Calculated properties

SrCaAuP in F-43m by GGA-PBEsol (remark: doubtful) -> static permittivity 51.7